Simulation summary

DFT (LDA) gives Al2Cu2S3Se (C2) (uniaxial [010] strain of +2%, laterally clamped) a theoretical smallest direct gap of 1.437 eV.